First-principles data

baddeleyite-type hafnium dioxide, zirconium-lithium pair (Zr_Hf–Li_i) by PBE0 (remark: some electrons of Zr_Hf–Li_i(0) may be the host's own) -> pairing energy (> 0 is attractive) for (Zr_Hf-Li_i)× formed from Zr_Hf× + Li_i× 0.29 eV